Within r²SCAN+rVV10, amorphous Si75C25 at 2.384 g/cm³ (remark: a learned potential made the glass; this method failed its lab check; its conductivities tend to be low) is found to have a k_AF (T = 600 K) of 0.833 W/m-K.
Within r²SCAN+rVV10, amorphous germanium-tellurium-sulfur (15 at.% Ge, 15 at.% Te and 70 at.% S) (remark: a learned potential made the glass; this method failed its lab check; its conductivities tend to be low) is found to have a k_AF (T = 600 K) of 0.157 W/m-K.
amorphous Ge33In11Te56 was studied in r²SCAN+rVV10 (remark: a learned potential made the glass; this method failed its lab check; its conductivities tend to be low), where its k_AF (T = 100 K) equals 0.141 W/m-K, its k_AF (T = 150 K) equals 0.148 W/m-K, its k_AF (T = 200 K) equals 0.150 W/m-K, its k_AF (T = 250 K) equals 0.151 W/m-K, its k_AF (T = 400 K) equals 0.152 W/m-K and its k_AF (T = 500 K) equals 0.153 W/m-K.
Within r²SCAN+rVV10, a-Al22.7Zr11Lu4.2O62.2 (remark: a learned potential made the glass; this method failed its lab check; its conductivities tend to be low) is found to have a k_AF (T = 100 K) of 0.441 W/m-K, a k_AF (T = 150 K) of 0.663 W/m-K, a k_AF (T = 200 K) of 0.834 W/m-K, a k_AF (T = 250 K) of 0.960 W/m-K, a k_AF (T = 400 K) of 1.17 W/m-K and a k_AF (T = 500 K) of 1.24 W/m-K.
Within r²SCAN+rVV10, a-Zr29Ti4.3O66.7 (remark: a learned potential made the glass; this method failed its lab check; its conductivities tend to be low) is found to have a k_AF (T = 600 K) of 1.28 W/m-K.
a-Zn33.9Hf10.7O55.4 was studied in r²SCAN+rVV10 (remark: a learned potential made the glass; this method failed its lab check; its conductivities tend to be low), where its k_AF (T = 600 K) equals 0.835 W/m-K.
Within r²SCAN+rVV10, amorphous Sb22Ge21As19Se38 (remark: a learned potential made the glass; this method failed its lab check; its conductivities tend to be low) is found to have a k_AF (T = 600 K) of 0.162 W/m-K.
Within r²SCAN+rVV10, amorphous Ga19Si11Te51Se19 (remark: a learned potential made the glass; this method failed its lab check; its conductivities tend to be low) is found to have a k_AF (T = 100 K) of 0.112 W/m-K, a k_AF (T = 150 K) of 0.117 W/m-K, a k_AF (T = 200 K) of 0.118 W/m-K, a k_AF (T = 250 K) of 0.119 W/m-K, a k_AF (T = 400 K) of 0.120 W/m-K and a k_AF (T = 500 K) of 0.121 W/m-K.
Within r²SCAN+rVV10, a-Zr18.4La8Hf4.2Ti4.2O65.3 (remark: a learned potential made the glass; this method failed its lab check; its conductivities tend to be low) is found to have a k_AF (T = 100 K) of 0.440 W/m-K, a k_AF (T = 150 K) of 0.616 W/m-K, a k_AF (T = 200 K) of 0.742 W/m-K, a k_AF (T = 250 K) of 0.831 W/m-K, a k_AF (T = 400 K) of 0.970 W/m-K and a k_AF (T = 500 K) of 1.01 W/m-K.
a-Zr25.3Hf4Ti4O66.7 was studied in r²SCAN+rVV10 (remark: a learned potential made the glass; this method failed its lab check; its conductivities tend to be low), where its k_AF (T = 600 K) equals 1.19 W/m-K.
SiBON glass (33.4 at.% Si, 8.3 at.% B, 16.3 at.% O and 42 at.% N) was studied in r²SCAN+rVV10 (remark: a learned potential made the glass; this method failed its lab check; its conductivities tend to be low), where its k_AF (T = 100 K) equals 0.456 W/m-K, its k_AF (T = 150 K) equals 0.732 W/m-K, its k_AF (T = 200 K) equals 0.948 W/m-K, its k_AF (T = 250 K) equals 1.11 W/m-K, its k_AF (T = 400 K) equals 1.40 W/m-K and its k_AF (T = 500 K) equals 1.51 W/m-K.
Within r²SCAN+rVV10, a-AsSe2S2 (remark: a learned potential made the glass; this method failed its lab check; its conductivities tend to be low) is found to have a k_AF (T = 600 K) of 0.136 W/m-K.
Within r²SCAN+rVV10, a-Si0.533N0.467:H (25 at.% H, ρ = 2.355 g/cm³) (remark: a learned potential made the glass; this method failed its lab check; its conductivities tend to be low) is found to have a k_AF (T = 600 K) of 1.06 W/m-K.
amorphous germanium-silicon-tellurium-selenium (18 at.% Ge, 30 at.% Si, 36 at.% Te and 16 at.% Se) was studied in r²SCAN+rVV10 (remark: a learned potential made the glass; this method failed its lab check; its conductivities tend to be low), where its k_AF (T = 600 K) equals 0.146 W/m-K.
a-B0.549C0.451:H (18 at.% H, ρ = 2.397 g/cm³) was studied in r²SCAN+rVV10 (remark: a learned potential made the glass; the glass is under strong stress; this method failed its lab check; its conductivities tend to be low), where its k_AF (T = 600 K) equals 2.27 W/m-K.
a-Al32.1Na13.1O54.8 was studied in r²SCAN+rVV10 (remark: a learned potential made the glass; this method failed its lab check; its conductivities tend to be low), where its k_AF (T = 100 K) equals 0.519 W/m-K, its k_AF (T = 150 K) equals 0.759 W/m-K, its k_AF (T = 200 K) equals 0.928 W/m-K, its k_AF (T = 250 K) equals 1.05 W/m-K, its k_AF (T = 400 K) equals 1.25 W/m-K and its k_AF (T = 500 K) equals 1.31 W/m-K.
Within r²SCAN+rVV10, amorphous Sb20Ge14Se66 (remark: a learned potential made the glass; this method failed its lab check; its conductivities tend to be low) is found to have a k_AF (T = 100 K) of 0.131 W/m-K, a k_AF (T = 150 K) of 0.138 W/m-K, a k_AF (T = 200 K) of 0.141 W/m-K, a k_AF (T = 250 K) of 0.143 W/m-K, a k_AF (T = 400 K) of 0.145 W/m-K and a k_AF (T = 500 K) of 0.145 W/m-K.
Within r²SCAN+rVV10, a-Hf22.4La13.1O64.5 (remark: a learned potential made the glass; this method failed its lab check; its conductivities tend to be low) is found to have a k_AF (T = 600 K) of 0.894 W/m-K.
Within r²SCAN+rVV10, a-Hf17.1Ta14O69 (remark: a learned potential made the glass; this method failed its lab check; its conductivities tend to be low) is found to have a k_AF (T = 100 K) of 0.380 W/m-K, a k_AF (T = 150 K) of 0.517 W/m-K, a k_AF (T = 200 K) of 0.622 W/m-K, a k_AF (T = 250 K) of 0.700 W/m-K, a k_AF (T = 400 K) of 0.834 W/m-K and a k_AF (T = 500 K) of 0.877 W/m-K.
Within r²SCAN+rVV10, a-Si12.5Al11.1Ti8.7P2.4O65.2 (remark: a learned potential made the glass; this method failed its lab check; its conductivities tend to be low) is found to have a k_AF (T = 600 K) of 1.17 W/m-K.
a-Ta26.3La3.2O70.5 was studied in r²SCAN+rVV10 (remark: a learned potential made the glass; this method failed its lab check; its conductivities tend to be low), where its k_AF (T = 100 K) equals 0.341 W/m-K, its k_AF (T = 150 K) equals 0.452 W/m-K, its k_AF (T = 200 K) equals 0.532 W/m-K, its k_AF (T = 250 K) equals 0.592 W/m-K, its k_AF (T = 400 K) equals 0.695 W/m-K and its k_AF (T = 500 K) equals 0.730 W/m-K.
Within r²SCAN+rVV10, amorphous La61Al39 oxynitride with 15% N (remark: a learned potential made the glass; this method failed its lab check; its conductivities tend to be low) is found to have a k_AF (T = 600 K) of 0.857 W/m-K.
a-Al27.7B9.9Zr2O60.4 was studied in r²SCAN+rVV10 (remark: a learned potential made the glass; this method failed its lab check; its conductivities tend to be low), where its k_AF (T = 100 K) equals 0.477 W/m-K, its k_AF (T = 150 K) equals 0.738 W/m-K, its k_AF (T = 200 K) equals 0.937 W/m-K, its k_AF (T = 250 K) equals 1.08 W/m-K, its k_AF (T = 400 K) equals 1.33 W/m-K and its k_AF (T = 500 K) equals 1.41 W/m-K.
Within r²SCAN+rVV10, a-Si21.7La10.7B3.2O64.3 (remark: a learned potential made the glass; this method failed its lab check; its conductivities tend to be low) is found to have a k_AF (T = 600 K) of 0.757 W/m-K.